DFT results

Compound, System, Functional, Result
the transition state of the gas-phase ligand exchange MoO2(acac)2 + SiH2Cl2 → MoO2(acac)Cl + SiH2ClOC(CH3)(CHC(CH3)(O)), singlet path; acac: acetylacetonate, ωB97X-D3(BJ), incipient Si–O bond distance 1.86 Å; Si–O Mayer bond order (forming bond) 0.63
first intermediate in the aqueous cleavage of the Si-O bond of SiF3-OGa(OH)2(H2O) (a cluster model of a silicate of Ga) by HF, "3 further explicit waters, etchant at 1 mol/L, associative path; at this point: adduct", B3LYP-D4/C-PCM, internuclear distance of the scissile Si–O bond to the leaving group 1.613 Å
third intermediate in the aqueous cleavage of the Si-O bond of Si(OH)3-OHf(OH)3 (a cluster model of a silicate of Hf) by H3PO4, "3 further explicit waters, etchant at 1 mol/L, associative path; at this point: adduct", B3LYP-D4/C-PCM, internuclear distance of the scissile Si–O bond to the leaving group 1.825 Å
TS2 structure for aqueous-phase Si–O scission of Si(OH)3-OSi(OH)2F (a molecular model of SiO2) by the OH⁻ anion, "3 further explicit waters, etchant at 1 mol/L, associative path; at this point: Si-O breaks", B3LYP-D4/C-PCM, internuclear distance of the scissile Si–O bond to the leaving group 2.204 Å; magnitude of the imaginary vibrational frequency 144 1/cm
first transition state in the aqueous cleavage of the Si-O bond of Si(NH2)3-OSiH3 (a cluster model of silicon oxynitride) by OH⁻ with N(CH3)4⁺, "3 further explicit waters, etchant at 1 mol/L, its parts already together, associative path; at this point: Si-O forms and H transfer", B3LYP-D4/C-PCM, internuclear distance of the scissile Si–O bond to the leaving group 1.704 Å; magnitude of the imaginary vibrational frequency 107 1/cm; Si···O distance for the bond being formed 2.294 Å; bond angle between the attacking and departing groups 178 °
second transition state in the aqueous cleavage of the Si-O bond of SiF3-OSn(OH)3 (a cluster model of a silicate of Sn) by F⁻, "3 further explicit waters, etchant at 1 mol/L, associative path; at this point: 2 H transfers", B3LYP-D4/C-PCM, internuclear distance of the scissile Si–O bond to the leaving group 1.643 Å; magnitude of the imaginary vibrational frequency 477 1/cm
fourth transition state in the aqueous cleavage of the Si-O bond of SiF3-OHf(OH)3 (a cluster model of a silicate of Hf) by HF, "3 further explicit waters, etchant at 1 mol/L, associative path; at this point: H transfer", B3LYP-D4/C-PCM, internuclear distance of the scissile Si–O bond to the leaving group 1.825 Å; magnitude of the imaginary vibrational frequency 500 1/cm
second transition state in the aqueous cleavage of the Si-O bond of Si(OSiH3)(OH)F-OSiH3 (a cluster model of SiO2) by F⁻ with NH4⁺, "3 further explicit waters, etchant at 1 mol/L, its parts already together, associative path; at this point: 2 H transfers", B3LYP-D4/C-PCM, internuclear distance of the scissile Si–O bond to the leaving group 1.874 Å; magnitude of the imaginary vibrational frequency 626 1/cm
first transition state in the aqueous cleavage of the Si-O bond of Si(OH)3-OH by F⁻, "6 further explicit waters, etchant at 1 mol/L, associative path; at this point: Si-F forms", B3LYP-D4/C-PCM, internuclear distance of the scissile Si–O bond to the leaving group 1.654 Å; magnitude of the imaginary vibrational frequency 181 1/cm; Si···F distance for the bond being formed 2.228 Å; bond angle between the attacking and departing groups 80 °
TS4 of Si-O bond breaking in Si(OH)2F-OSi(OH)3 (SiO2 cluster model) by H2O in water, "4 further explicit waters, in pure water, associative path; at this point: Si-O breaks", B3LYP-D4/C-PCM, internuclear distance of the scissile Si–O bond to the leaving group 2.240 Å; magnitude of the imaginary vibrational frequency 120 1/cm
second intermediate of the Si(OSiH3)(OH)2–OH cluster (modelling SiO2) during hydrolytic cleavage of its Si–O bond in water, "3 further explicit waters, in pure water, associative path; at this point: adduct", B3LYP-D4/C-PCM, internuclear distance of the scissile Si–O bond to the leaving group 1.703 Å
the fourth transition state in the aqueous cleavage of the Si-O bond of Si(C(CH3)3)(OH)2-OSiH3 (a cluster model of a low-k film or a silane's monolayer) by HF with H3O⁺, "3 further explicit waters, etchant at 1 mol/L, its parts already together, associative path; at this point: Si-O breaks", B3LYP-D4/C-PCM, internuclear distance of the scissile Si–O bond to the leaving group 2.396 Å; magnitude of the imaginary vibrational frequency 104 1/cm
first transition state in the aqueous cleavage of the Si-O bond of Si-OH at a bridgehead of the cage Si(OSiH2O)3SiH (a cluster model of SiO2) by water (helped by H3PO4), "3 further explicit waters, etchant at 1 mol/L, associative path; at this point: Si-O forms", B3LYP-D4/C-PCM, internuclear distance of the scissile Si–O bond to the leaving group 1.643 Å; magnitude of the imaginary vibrational frequency 114 1/cm; Si···O distance for the bond being formed 2.332 Å; bond angle between the attacking and departing groups 79 °
the first intermediate in the aqueous cleavage of the Si-O bond of Si(OH)2F-OSiH3 (a cluster model of SiO2) by water, "6 further explicit waters, in pure water, associative path; at this point: adduct", B3LYP-D4/C-PCM, internuclear distance of the scissile Si–O bond to the leaving group 1.652 Å
intermediate in the aqueous cleavage of the Si-O bond of Si(OH)3-OB(OH)2 (a cluster model of borosilicate glass) by HO2⁻ (keeping its O-O bond), "3 further explicit waters, etchant at 1 mol/L, associative path; at this point: adduct", B3LYP-D4/C-PCM, internuclear distance of the scissile Si–O bond to the leaving group 1.725 Å
intermediate in the aqueous cleavage of the Si-O bond of Si(C2H5)(CH3)2-OSiH3 (a cluster model of a silylated oxide or low-k film) by HF2⁻, "3 further explicit waters, etchant at 1 mol/L, associative path; at this point: adduct", B3LYP-D4/C-PCM, internuclear distance of the scissile Si–O bond to the leaving group 1.882 Å; length of the new Si-F bond 1.982 Å; angle θ between the newly formed bond and the bond to the leaving group (LG) 177 °
second transition state in the aqueous cleavage of the Si-O bond of Si(OH)3-OH by acid hydrolysis with H3O⁺, "no further explicit waters, etchant at 1 mol/L, associative path; at this point: Si-O breaks", B3LYP-D4/C-PCM, internuclear distance of the scissile Si–O bond to the leaving group 2.906 Å; magnitude of the imaginary vibrational frequency 71 1/cm
third transition state in the aqueous cleavage of the Si-O bond of SiF3-OAl(OH)2(H2O) (a cluster model of a silicate of Al) by HF with H3O⁺, "3 further explicit waters, etchant at 1 mol/L, its parts already together, associative path; at this point: Si-O forms", B3LYP-D4/C-PCM, internuclear distance of the scissile Si–O bond to the leaving group 1.736 Å; magnitude of the imaginary vibrational frequency 79 1/cm; Si···O distance for the bond being formed 3.010 Å; bond angle between the attacking and departing groups 71 °
the third transition state in the aqueous cleavage of the Si-O bond of Si(OH)F2-OSi(OH)3 (a cluster model of SiO2) by OH⁻ with N(CH3)4⁺, "3 further explicit waters, etchant at 1 mol/L, its parts already together, associative path; at this point: Si-O breaks", B3LYP-D4/C-PCM, internuclear distance of the scissile Si–O bond to the leaving group 2.504 Å; magnitude of the imaginary vibrational frequency 67 1/cm
third transition structure of aqueous HF cleaving the Si-O bond of Si(OH)3-OSi(OSiH3)3 (SiO2 cluster model) with H3O⁺ present, "3 further explicit waters, etchant at 1 mol/L, its parts already together, associative path; at this point: Si-O breaks", B3LYP-D4/C-PCM, internuclear distance of the scissile Si–O bond to the leaving group 2.271 Å; magnitude of the imaginary vibrational frequency 133 1/cm
first transition state for Si–O bond cleavage in Si(OH)F2-OSiH3 (SiO2 cluster model) by HF in water, "1 further explicit water, etchant at 1 mol/L, associative path; at this point: Si-F forms and H transfer", B3LYP-D4/C-PCM, internuclear distance of the scissile Si–O bond to the leaving group 1.622 Å; magnitude of the imaginary vibrational frequency 214 1/cm; Si···F distance for the bond being formed 2.081 Å; bond angle between the attacking and departing groups 85 °
second transition state in the aqueous cleavage of the Si-O bond of Si(CH2OH)(OH)2-OSiH3 (a cluster model of a low-k film or a silane's monolayer) by HF, "3 further explicit waters, etchant at 1 mol/L, associative path; at this point: 2 H transfers", B3LYP-D4/C-PCM, internuclear distance of the scissile Si–O bond to the leaving group 1.850 Å; magnitude of the imaginary vibrational frequency 565 1/cm
the second intermediate in the aqueous cleavage of the Si-O bond of SiF3-OTi(OH)3 (a cluster model of a silicate of Ti) by water, "3 further explicit waters, in pure water, associative path; at this point: adduct", B3LYP-D4/C-PCM, internuclear distance of the scissile Si–O bond to the leaving group 1.762 Å
intermediate that forms when the F⁻ ion cleaves the Si–O bond of an aqueous Si(OH)2F-OSi(OH)3 cluster representing SiO2, "4 further explicit waters, etchant at 1 mol/L, associative path; at this point: adduct", B3LYP-D4/C-PCM, internuclear distance of the scissile Si–O bond to the leaving group 1.653 Å
third intermediate in the aqueous cleavage of the Si-O bond of SiF3-OGa(OH)2(H2O) (a cluster model of a silicate of Ga) by OH⁻, "3 further explicit waters, etchant at 1 mol/L, associative path; at this point: adduct", B3LYP-D4/C-PCM, internuclear distance of the scissile Si–O bond to the leaving group 1.704 Å
first transition state in the aqueous cleavage of the Si-O bond of Si(OH)3-OH by OH⁻, "1 further explicit water, etchant at 1 mol/L, associative path; at this point: Si-O forms and H transfer", B3LYP-D4/C-PCM, internuclear distance of the scissile Si–O bond to the leaving group 1.661 Å; magnitude of the imaginary vibrational frequency 217 1/cm; Si···O distance for the bond being formed 2.358 Å; bond angle between the attacking and departing groups 77 °
third activated complex of the reaction in which H3PO4 splits the silicon–oxygen bond of Si(OH)2F-OSi(OH)3 (a cluster mimicking SiO2) in aqueous solution, "1 further explicit water, etchant at 1 mol/L, associative path; at this point: Si-O breaks", B3LYP-D4/C-PCM, internuclear distance of the scissile Si–O bond to the leaving group 2.312 Å; magnitude of the imaginary vibrational frequency 121 1/cm
transition state of the gas-phase reaction MoOF4 + Si(OCH3)(OSiH3)3 → Mo(OSi(OSiH3)3)(CH3O)F4, singlet path; second reactant: a molecular model of a methoxy group; surface modeled: silica, ωB97X-V, length of the Si-O bond being cleaved 1.84 Å; order of the breaking silicon-oxygen bond from Mayer analysis 0.67; incipient Mo–O bond distance 2.04 Å; Mo–O Mayer bond order (forming bond) 0.51; incipient Si–O bond distance 1.92 Å; Si–O Mayer bond order (forming bond) 0.54
first-formed intermediate in the aqueous reaction of HF with the SiO2 model cluster Si(OH)2F-OSiH3 that cleaves the silicon–oxygen bond, "6 further explicit waters, etchant at 1 mol/L, associative path; at this point: adduct", B3LYP-D4/C-PCM, internuclear distance of the scissile Si–O bond to the leaving group 1.664 Å
the first transition state in the aqueous cleavage of the Si-O bond of Si(CH3)2(OH)-OSiH3 (a cluster model of a low-k organosilicate) by HF with H3PO4, "3 further explicit waters, etchant at 1 mol/L, its parts already together, associative path; at this point: Si-F forms and 2 H transfers", B3LYP-D4/C-PCM, internuclear distance of the scissile Si–O bond to the leaving group 1.733 Å; magnitude of the imaginary vibrational frequency 514 1/cm; Si···F distance for the bond being formed 1.973 Å; bond angle between the attacking and departing groups 168 °
fourth intermediate in the aqueous cleavage of the Si-O bond of SiF3-OSn(OH)3 (a cluster model of a silicate of Sn) by HF2⁻, "3 further explicit waters, etchant at 1 mol/L, associative path; at this point: adduct", B3LYP-D4/C-PCM, internuclear distance of the scissile Si–O bond to the leaving group 1.872 Å
"transition state 1 of the Si(OSiH3)2(OH)-OH + H2PO4⁻ reaction in water (Si–O scission, cluster model of SiO2)", "3 further explicit waters, etchant at 1 mol/L, associative path; at this point: Si-O forms", B3LYP-D4/C-PCM, internuclear distance of the scissile Si–O bond to the leaving group 1.643 Å; magnitude of the imaginary vibrational frequency 82 1/cm; Si···O distance for the bond being formed 2.158 Å; bond angle between the attacking and departing groups 87 °